Computed values

Calculations on interstitial H (charge 0; spin moment 1 μB; 2.0 Å into the amorphous SiO2 from the interface; nearest its centre are H at 0.0 Å, H at 0.7 Å and O at 2.6 Å) in a stack of SiO2 on Si(111) with PBEsol on HSE06 geometries (remark: atoms' shifts narrowly missed their lab check; one small model of the interface; a bond of the stack has broken) yield a defect-induced initial-state ΔEB(O 1s) for one atom at a distance of 3.3 Å from the defect center of 0.03 eV, a defect-induced initial-state ΔEB(Si 2p) for one atom at a distance of 3.4 Å from the defect center of 0.01 eV, a defect-induced initial-state ΔEB(O 1s) for one atom at a distance of 3.6 Å from the defect center of 0.01 eV, a defect-induced initial-state Si 2p binding-energy shift averaged over 2 atoms 3.6 Å from the defect center of 0.03 eV, a defect-induced initial-state Si 2p binding-energy shift averaged over 2 atoms 3.7 Å from the defect center of 0.01 eV and a defect-induced initial-state ΔEB(O 1s) for one atom at a distance of 3.7 Å from the defect center of 0.01 eV.

With PBEsol on HSE06 geometries, we obtain for interstitial H (charge +1; 2.1 Å into the amorphous SiO2 from the interface; nearest its centre are H at 0.0 Å, O at 1.0 Å and O at 2.1 Å) in a stack of o-phase Hf0.5Zr0.5O2(100) on an amorphous SiO2 layer (remark: atoms' shifts narrowly missed their lab check; one small model of the interface; the alloy is an ordered stand-in) an average initial-state O 1s BE shift due to the defect for the 2 atoms in the higher-valued of 2 groups 3.5 Å from its center of 0.30 eV, a defect-induced initial-state ΔEB(Si 2p) for one atom at a distance of 3.5 Å from the defect center of 0.27 eV and a defect-induced initial-state ΔEB(O 1s) for one atom at a distance of 3.6 Å from the defect center of 0.24 eV.

With PBEsol on HSE06 geometries, we obtain for Sn on Ga's site with added F (charge 0; 2.8 Å into the amorphous InGaZnO4 from the interface; nearest its centre are O at 1.5 Å, Ga at 1.7 Å and O at 1.8 Å) in a stack of a-Al2O3/a-InGaZnO4 stack (remark: atoms' shifts narrowly missed their lab check; one small model of the interface; includes a wider rearrangement of the stack) a defect-induced initial-state ΔEB(O 1s) for one atom at a distance of 1.5 Å from the defect center of 0.06 eV, a defect-induced initial-state ΔEB(Ga 2p) for one atom at a distance of 1.7 Å from the defect center of 0.19 eV, a defect-induced initial-state ΔEB(O 1s) for one atom at a distance of 1.8 Å from the defect center of 0.76 eV, a defect-induced initial-state ΔEB(O 1s) for one atom at a distance of 2.4 Å from the defect center of -0.93 eV, a defect-induced initial-state ΔEB(O 1s) for one atom at a distance of 2.9 Å from the defect center of -0.59 eV and a defect-induced initial-state ΔEB(Zn 2p) for one atom at a distance of 2.9 Å from the defect center of -0.45 eV.

With PBEsol on HSE06+D3(BJ) geometries, we obtain for Cl on S's site with added H (charge +1; spin moment 1 μB; 0.6 Å into the monolayer MoS2 from the interface; nearest its centre are Cl at 1.4 Å, H at 1.4 Å and O at 1.9 Å) in a stack of monolayer MoS2 capped with amorphous HfO2 (remark: atoms' shifts narrowly missed their lab check; one small model of the interface) a defect-induced initial-state ΔEB(O 1s) for one atom at a distance of 1.9 Å from the defect center of 1.68 eV, a defect-induced initial-state ΔEB(S 2p) for one atom at a distance of 2.2 Å from the defect center of 0.35 eV, a defect-induced initial-state ΔEB(S 2p) for one atom at a distance of 2.7 Å from the defect center of 0.20 eV, a defect-induced initial-state ΔEB(Mo 3d) for one atom at a distance of 2.8 Å from the defect center of 0.27 eV, a defect-induced initial-state ΔEB(Hf 4f) for one atom at a distance of 3.1 Å from the defect center of 0.53 eV and a defect-induced initial-state ΔEB(Mo 3d) for one atom at a distance of 3.2 Å from the defect center of 0.26 eV.

Calculations on an O vacancy with 2 N in place of 2 O beside it (charge 0; 1.0 Å into the amorphous InGaZnO4 from the interface; nearest its centre are In at 2.1 Å, In at 2.5 Å and N at 2.5 Å) in a stack of amorphous SiO2 on amorphous InGaZnO4 with PBEsol on HSE06 geometries (remark: atoms' shifts narrowly missed their lab check; one small model of the interface; includes a wider rearrangement of the stack) yield a defect-induced initial-state ΔEB(O 1s) for one atom at a distance of 4.9 Å from the defect center of -0.56 eV and a defect-induced initial-state ΔEB(O 1s) for one atom at a distance of 5.2 Å from the defect center of -0.10 eV.

With PBEsol on HSE06 geometries, we obtain for an O vacancy (charge +1; spin moment 1 μB; 5.9 Å into the monoclinic HfO2 from the interface; nearest its centre are Hf at 2.1 Å, Hf at 2.2 Å and Hf at 2.2 Å) in a stack of HfO2 (monoclinic, (001) orientation) on SiO2 (amorphous) (remark: atoms' shifts narrowly missed their lab check; one small model of the interface) an initial-state O 1s BE shift due to the defect for the atom with the higher of 2 distinct values 2.7 Å from its center of 0.33 eV, a defect-induced initial-state ΔEB(O 1s) for one atom at a distance of 2.8 Å from the defect center of 0.28 eV, a defect-induced initial-state O 1s binding-energy shift averaged over 3 atoms 2.9 Å from the defect center of 0.23 eV, a defect-induced initial-state ΔEB(O 1s) for one atom at a distance of 3.0 Å from the defect center of 0.21 eV, a defect-induced initial-state ΔEB(O 1s) for one atom at a distance of 3.4 Å from the defect center of 0.18 eV and a defect-induced initial-state ΔEB(Hf 4f) for one atom at a distance of 3.6 Å from the defect center of 0.15 eV.

With PBEsol on HSE06 geometries, we obtain for interstitial H (charge +1; 5.7 Å into the amorphous HfO2 from the interface; nearest its centre are H at 0.0 Å, O at 1.0 Å and O at 1.8 Å) in a stack of amorphous HfO2 on amorphous InGa3Zn2O8 (remark: atoms' shifts narrowly missed their lab check; one small model of the interface; includes a wider rearrangement of the stack) a defect-induced initial-state ΔEB(O 1s) for one atom at a distance of 2.6 Å from the defect center of 0.15 eV, a defect-induced initial-state ΔEB(Hf 4f) for one atom at a distance of 2.7 Å from the defect center of 0.28 eV, a defect-induced initial-state ΔEB(O 1s) for one atom at a distance of 2.7 Å from the defect center of 0.31 eV, a defect-induced initial-state ΔEB(O 1s) for one atom at a distance of 3.1 Å from the defect center of 0.19 eV, a defect-induced initial-state ΔEB(Hf 4f) for one atom at a distance of 3.1 Å from the defect center of 0.13 eV and a defect-induced initial-state ΔEB(Hf 4f) for one atom at a distance of 3.2 Å from the defect center of 0.17 eV.

With PBEsol on HSE06 geometries, we obtain for an O vacancy (charge +2; 4.5 Å into the amorphous HfO2 from the SiO2/HfO2 interface nearest the channel's upper face; nearest its centre are O at 1.8 Å, O at 2.0 Å and O at 2.1 Å) in a stack of HfO2 on Si(001) with an interfacial SiO2 layer (remark: atoms' shifts narrowly missed their lab check; one small model of the interface; includes a wider rearrangement of the stack) a defect-induced initial-state ΔEB(O 1s) for one atom at a distance of 2.8 Å from the defect center of 0.31 eV, an initial-state O 1s core-level shift (CLS) in binding energy due to the defect for a single atom at 2.9 Å from its centre (lower in value of 2 inequivalent sites there) of 0.03 eV, an initial-state O 1s BE shift due to the defect for the atom with the higher of 2 distinct values 2.9 Å from its center of 0.09 eV, a defect-induced initial-state ΔEB(O 1s) for one atom at a distance of 3.1 Å from the defect center of -0.24 eV, a defect-induced initial-state ΔEB(O 1s) for one atom at a distance of 3.2 Å from the defect center of 0.34 eV and a defect-induced initial-state O 1s binding-energy shift averaged over 2 atoms 3.8 Å from the defect center of 0.02 eV.

Calculations on an O vacancy (3.8 Å into the amorphous Al2O3 from the electrode's outer plane; nearest its centre are O at 1.5 Å, Al at 1.9 Å and Al at 2.2 Å) in a stack of amorphous Al2O3 between W(110) electrodes with 6.2 more O per nm² with PBEsol on r²SCAN geometries (remark: atoms' shifts narrowly missed their lab check; one small model of the interface; the stack has a lower, rebuilt form; includes a wider rearrangement of the stack; a lower structure may be missing) yield a defect-induced initial-state ΔEB(O 1s) for one atom at a distance of 1.5 Å from the defect center of 1.00 eV, a defect-induced initial-state ΔEB(Al 2p) for one atom at a distance of 1.9 Å from the defect center of 0.37 eV, a defect-induced initial-state ΔEB(Al 2p) for one atom at a distance of 2.2 Å from the defect center of 0.53 eV, a defect-induced initial-state ΔEB(Al 2p) for one atom at a distance of 2.3 Å from the defect center of 0.77 eV, a defect-induced initial-state ΔEB(O 1s) for one atom at a distance of 2.5 Å from the defect center of 0.10 eV and an initial-state O 1s core-level shift (CLS) in binding energy due to the defect for a single atom at 2.6 Å from its centre (lower in value of 2 inequivalent sites there) of 0.62 eV.

Calculations on an O vacancy (charge 0; 3.7 Å into the amorphous Al2O3 from the interface; nearest its centre are Al at 1.5 Å, Al at 1.6 Å and Al at 1.8 Å) in a stack of amorphous Al2O3 on amorphous SiO2 with PBEsol on HSE06 geometries (remark: atoms' shifts narrowly missed their lab check; one small model of the interface) yield a defect-induced initial-state ΔEB(O 1s) for one atom at a distance of 3.0 Å from the defect center of -0.11 eV, a defect-induced initial-state ΔEB(O 1s) for one atom at a distance of 3.1 Å from the defect center of -0.03 eV, a defect-induced initial-state ΔEB(Al 2p) for one atom at a distance of 3.4 Å from the defect center of 0.10 eV and a defect-induced initial-state ΔEB(O 1s) for one atom at a distance of 3.5 Å from the defect center of 0.01 eV.

With PBEsol on HSE06 geometries, we obtain for an O vacancy with 2 N in place of 2 O beside it (charge +6; 1.3 Å into the amorphous In2O3 from the interface; nearest its centre are O at 2.1 Å, In at 2.3 Å and O at 2.4 Å) in a stack of amorphous HfO2 on amorphous In2O3 (remark: atoms' shifts narrowly missed their lab check; one small model of the interface; includes a wider rearrangement of the stack; an unsure alignment; atoms move off their sites) a defect-induced initial-state ΔEB(O 1s) for one atom at a distance of 5.9 Å from the defect center of 0.53 eV.

Calculations on an O vacancy (charge 0; 1.1 Å into the amorphous Al2O3 from the interface; nearest its centre are Al at 1.5 Å, Al at 1.7 Å and Zr at 2.0 Å) in a stack of amorphous ZrO2 on amorphous Al2O3 with PBEsol on HSE06 geometries (remark: atoms' shifts narrowly missed their lab check; one small model of the interface) yield a defect-induced initial-state O 1s binding-energy shift averaged over 2 atoms 3.4 Å from the defect center of -0.18 eV, a defect-induced initial-state Al 2p binding-energy shift averaged over 2 atoms 3.4 Å from the defect center of -0.10 eV and a defect-induced initial-state ΔEB(O 1s) for one atom at a distance of 3.5 Å from the defect center of 0.02 eV.

With PBEsol on HSE06 geometries, we obtain for an O vacancy (charge 0; 1.7 Å into the amorphous Al2O3 from the interface; nearest its centre are O at 1.6 Å, Al at 1.7 Å and Al at 1.9 Å) in a stack of Al2O3 on the cation-terminated In0.5Ga0.5As(001) surface (remark: atoms' shifts narrowly missed their lab check; one small model of the interface; the alloy is an ordered stand-in; includes a wider rearrangement of the stack; its carriers may lie in a trap of the stack's own) a defect-induced initial-state ΔEB(O 1s) for one atom at a distance of 3.3 Å from the defect center of 0.17 eV, an initial-state O 1s core-level shift (CLS) in binding energy due to the defect for a single atom at 3.6 Å from its centre (lower in value of 2 inequivalent sites there) of -0.08 eV, an initial-state O 1s BE shift due to the defect for the atom with the higher of 2 distinct values 3.6 Å from its center of 0.80 eV, a defect-induced initial-state ΔEB(Al 2p) for one atom at a distance of 3.6 Å from the defect center of 0.42 eV and a defect-induced initial-state ΔEB(O 1s) for one atom at a distance of 3.7 Å from the defect center of 0.76 eV.